| Formula | Space group | Case | Theory | Remark | Result |
|---|---|---|---|---|---|
| gas-phase dissociative electron attachment e⁻ + AlCl2(OiPr) → AlCl(OiPr)⁻ + Cl | - | - | CCSD(T)//ωB97X-D3(BJ) | not checked against measurements | thermochemical threshold energy at 0 K 3.02 eV |
| amorphous In-Ga-Zn oxide (In:Ga:Zn = 1:3:6) | - | Ga atom (neighbours O at 1.85, 1.91 and 1.91 Å; H at 1.60 Å; nearest metal Zn at 2.84 Å; 1.6 Å from the defect) at an O vacancy holding one H (charge +1; as H on metal; the missing O was bonded to 1 Ga and 3 Zn; nearest metals Ga at 1.7 Å, Zn at 2.1 Å, Zn at 2.4 Å, Zn at 2.8 Å and Zn at 3.3 Å) | HSE06 on r2SCAN geometries | such values missed their lab check; a learned potential made the glass | quadrupole coupling C_Q of ⁷¹Ga -11.7 MHz; field-gradient asymmetry η 0.38 |
| Li2CdPb | Fm-3m | - | RPBE + Boltzmann transport with electron-phonon scattering | the same calculation in r2SCAN missed its lab check | phonon-limited resistivity at 295 K 19.0 μΩ cm; electron mean free path at 295 K, as ρλ over the phonon-limited resistivity 5.98 nm |
| bixbyite-structure In2O3(111) fluorinated to 3.4 F per nm² | - | ligand transfer F* + SiHCl(CH3)2 → Cl* + SiHF(CH3)2, which hands Cl to a top In atom (originally bonded to 3 O and 3 F), 1.78 nm² surface cell | transition-state theory on HSE06-D3(BJ)//r2SCAN+rVV10 | r2SCAN+rVV10 missed its lab check on barriers | log10 of the rate of crossing the barrier in s⁻¹ (from the gas at 1 Torr, per free site, 150 °C) -2.9; log10 of the rate of crossing the barrier in s⁻¹ (from the gas at 1 Torr, per free site, 250 °C) -2.2; log10 of the rate of crossing the barrier in s⁻¹ (from the gas at 1 Torr, per free site, 350 °C) -1.8; log10 of the rate constant of crossing the barrier in s⁻¹ (from the adsorbed state, 150 °C) 2.9; log10 of the rate constant of crossing the barrier in s⁻¹ (from the adsorbed state, 250 °C) 4.6; log10 of the rate constant of crossing the barrier in s⁻¹ (from the adsorbed state, 350 °C) 5.8 |
| transition state in the aqueous cleavage of the Ga-Sb bond of GaCl2(H2O)-SbH2 (a cluster model of GaSb) by H3PO4 | - | 3 further explicit waters, etchant at 1 mol/L, direct path with no adduct; at this point: Ga-O forms, Ga-Sb breaks and 2 H transfers | ωB97M-V/SMD//B3LYP-D4 | - | Ga-Sb Wiberg bond order (bond to the leaving group) 0.84; intrinsic atomic orbital charge on the central Ga 0.75 e; intrinsic atomic orbital charge on the leaving Sb 0.44 e; Ga-O Wiberg bond order (forming bond) 0.39 |
| bare Mo(110) | - | surface Mo atom (bonded to 10 Mo, and to C and O of the adsorbate; 0.1 Å above the adsorbate-free surface's top heavy atom) beside reacted CO2 (split into O (on Mo) and CO (on Mo)), coverage 0.89 per nm² | RPBE ΔSCF on r2SCAN+rVV10 geometries | other products may be lower | core-level Mo 3d5/2 binding energy (from the Fermi level, calibrated to one measured line) 227.76 eV; core-level Mo 3d5/2 binding-energy shift (relative to the substrate's own line) -0.14 eV |
| aqueous conversion of [Co(C3H4N2)(OH)(H2O)4]⁺ (octahedral, quartet, ligand bound by 1 ring N, protonated at ring N) to [Co(C3H4N2)(OH)(H2O)3]⁺ (trigonal bipyramidal, quartet, ligand bound by 1 ring N, protonated at ring N) | - | balanced by liquid water; ligand, in any protonation state: imidazole | PBE0-D3(BJ)/SMD//B3LYP-D4 with no outer waters | not checked against measurements | standard Gibbs energy change at 25 °C -1.6 kJ/mol |
| a parallel bilayer of Bi2Se3 on InSe in AbbA CaBcA stacking | - | sites lettered from the bottom, anions in capitals, strained to a common lattice | optB86b-vdW | not checked against measurements | electrostatic potential step (vacuum above minus below) 3.8 mV; interlayer shear mode of rigid layers 12.5 cm-1; interlayer breathing mode of rigid layers 21.6 cm-1 |
| TiN(100) (clean surface) | - | reaction MoO2Br2 → MoO2Br* + Br* at a full inhibitor layer of acetylacetone (enol) (bound by Hacac → C5H7O2* + ½ H2; 3.4 per nm²), 1.78 nm² supercell | rev-vdW-DF2//r2SCAN+rVV10 | not checked against measurements; from a constrained structure, not a true saddle; its electronic state is in doubt; the adsorbed precursor is ionized, so this holds only at about one per cell | activation barrier (from the adsorbed state) 1.14 eV |
| Al(N(CH3)2)I2 adsorbed on Al/Sc-terminated Al3Sc(111) | - | - | rev-vdW-DF2 | - | Al-I bond length within the adsorbate 2.75 Å |
| isolated neutral H–Ge atom pair | - | lowest-lying state found, central collision (b = 0), energy in the centre-of-mass frame | scalar-relativistic CCSD(T) | not checked against measurements | distance of closest approach (at 1000 eV) 0.1647 Å; distance of closest approach (at 3000 eV) 0.0843 Å |
| low-density amorphous InGaZnO4 (5.24 g/cm³) | - | O atom (bonded to 2 In and 1 Ga; 3.67 Å from the defect) at an O vacancy holding one H (charge +1; as H on metal; the missing O was bonded to 2 Ga and 1 Zn; nearest metals Ga at 1.7 Å, Zn at 1.8 Å, Ga at 2.8 Å, Zn at 3.4 Å and Ga at 3.7 Å) | LAK on r2SCAN geometries | such values missed their lab check; a learned potential made the glass; the structure isn't a minimum in HSE06; includes a lasting rearrangement of the glass | quadrupole coupling C_Q of ¹⁷O 4.48 MHz |
| interstitial F in amorphous In-Ga-Zn oxide (In:Ga:Zn = 2:3:1) | - | at a site where it rests at charge -1 as a fluoride ion, with F bonded to Ga at 2.02 Å, Zn at 2.11 Å, Fermi level at the conduction band minimum, against ½F2 | DD-PBE0 | a learned potential made the glass; not checked against measurements; one site in one model | formation energy (charge -1) -3.53 eV |
| amorphous WO3 with 4.1 OH per nm² (a model of tungsten's native oxide) | - | reaction MoO2(acac)2 → MoO2(acac)* + acac* (MoO2(acac)2 = bis(acetylacetonato)dioxomolybdenum), 1.46 nm² cell, gas at 10 Pa | transition-state theory on optB88-vdW//r2SCAN+rVV10 | r2SCAN+rVV10 missed its lab check on sticking probabilities; from a constrained structure, not a true saddle; one patch of a glass that a learned potential made; with estimated vibrations | Arrhenius activation energy of the reaction from the adsorbed state (250 °C) 1.73 eV; log10 of the rate constant of the reaction from the adsorbed state in s⁻¹ (250 °C) -5.6; log10 of the reverse rate constant in s⁻¹ (250 °C) -8.6; log10 of the reaction probability per collision (250 °C) -10.0 |
| H migration (inward) at C54 TiSi2(111) (Si termination) | - | axes a < b < c, the most weakly bound atom of an adsorbed layer of 10.3 H atoms/nm² (7 per cell), with the others left on the surface, from its most stable site on the surface to that up to 2.15 Å deep | r2SCAN+rVV10 on rescaled rev-vdW-DF2 geometries | not checked against measurements; the clean surface is partly reconstructed; the shallow and deep sites lie at nearly one depth; the layer reconstructs the surface, and other reconstructions may be lower | overall barrier (without zero-point energy) 1.15 eV |
| germanium dangling bond back-bonded to three germanium atoms near the interface of GeO2 with Ge(001) | - | 0.9 Å into the Ge from interface 1, total charge 0, reaction: Ge• + HF → Ge-F + H | LC-ωPBE | one path at one site in one model; not checked against measurements | energy of the initial state relative to the neutral dangling bond alone and HF in the gas -0.14 eV; energy of the final state relative to the neutral dangling bond alone and HF in the gas 1.41 eV; reaction energy from separated reactants to separated products 1.32 eV |
| β-phase Si3N4(0001) with surface group densities of 6.0 nm⁻² (NH2) and 6.0 nm⁻² (NH) | - | reaction N-SiH3* + NH3 → N-SiH2(NH2)* + H2 (co-reactant's ligand exchange; following N-H* + SiH3(NiPr2) → N-SiH3* + HNiPr2; the grafted Si is bonded to one NH of the surface), 1.50 nm² surface cell | transition-state theory on rev-vdW-DF2//r2SCAN+rVV10 | r2SCAN+rVV10 missed its lab check on barriers | log10 of the rate constant of crossing the barrier in s⁻¹ (from the adsorbed state, 300 °C) -2.5 |
| hydrogen-passivated silicon (001) 2×1 surface having SB steps with rebonded edge atoms | - | reaction SiCl4(g) + H* → SiCl3* + HCl(g) (exchange with a surface group; the two bonds swap partners) at a surface Si atom that is rebonded to a step, 4.73 nm² surface cell | transition-state theory on HSE06-D3(BJ)//r2SCAN+rVV10 | not checked against measurements; a lower path may exist | log10 of the rate of crossing the barrier in s⁻¹ (from the gas at 1 Torr, per free site, 400 °C) -8.4; log10 of the rate of crossing the barrier in s⁻¹ (from the gas at 1 Torr, per free site, 600 °C) -5.8; log10 of the rate of crossing the barrier in s⁻¹ (from the gas at 1 Torr, per free site, 800 °C) -4.1; log10 of the rate of crossing the barrier in s⁻¹ (from the gas at 1 Torr, per free site, 1000 °C) -2.9; log10 of the rate constant of crossing the barrier in s⁻¹ (from the adsorbed state, 400 °C) -1.0; log10 of the rate constant of crossing the barrier in s⁻¹ (from the adsorbed state, 600 °C) 2.3 |
| hydrogenated silicon-rich silicon nitride (SRN, a-SiN:H, H atomic fraction 13%) represented by Si52N56H16 | - | reaction Si-Si + H2O → Si-OH + H-Si of one molecule with one Si-Si bond, scission of a representative 2.58 Å Si–Si bond, attacked end attached to 3 N and 1 Si, leaving end to 3 N and 1 Si at 100°, 117° and 123° relative to the scissile bond | PBE0-D3(BJ) on r2SCAN+rVV10 geometries | the glass is a bond-switching model; the highest of 2 saddles | calculated gap of the cell at Γ (at the transition state) 3.90 eV |
| perovskite BaZrO3 with 2 Ca for Ba in 8 formula units | - | one quasi-random cell, stress-free, space group Pmm2, pseudocubic axes a ≤ b ≤ c | DFT (LDA) | not checked against measurements; the perovskite cell's tilts and polarity may come from its cation order; includes local shifts around the defects | mean polar displacement of Zr along a 0.000 Å; mean polar displacement of Zr along b 0.000 Å; mean polar displacement of Zr along c 0.040 Å |
| loss of one H atom from adsorbed CH3C(CH)O to the Ru(10-15) surface, leaving CH3C(C)O* and H* | - | - | r2SCAN+rVV10//rev-vdW-DF2 | the same calculation in rev-vdW-DF2 missed its lab check; the top lies below the separated reactants or products | activation barrier from the adsorbed reactant -0.01 eV |
| Si-Si bond cleavage in SiH2(OH)-Si(OH)3 (a cluster model of silicon) by F⁻ in aqueous solution | - | extra explicit waters: 3, etchant: 1 M, mechanism: associative | DLPNO-CCSD(T)/CBS//B3LYP-D4 plus ωB97M-V/SMD solvation | this method missed its lab check | Gibbs energy barrier at 25 °C (largest rise from the reactants or any minimum reached first) 78.0 kJ/mol; log10 of the Eyring rate per bond in s⁻¹ (25 °C, 1 mol/L of etchant) -0.9 |
| substitutionally doped 2H-MoSe2 (P63/mmc, N on Se, site fraction 6.25%, N_N = 2.0×10²¹ cm⁻³) | - | bulk layered crystal, periodic array of neutral dopants, at the undoped r2SCAN+rVV10 lattice, site symmetry 3m | r2SCAN+rVV10 | not checked against measurements | mean nearest-neighbor distance of N 1.991 Å; displacement of N from the lattice site 0.69 Å; mean nearest-neighbor distance of the replaced atom in the undoped host 2.530 Å |
| Ga(NH3) + Cl⁻ channel of DEA to gaseous GaCl(NH3) | - | - | PBE0-D3(BJ)//ωB97X-D3(BJ) | not checked against measurements | thermochemical threshold energy at 0 K 1.22 eV |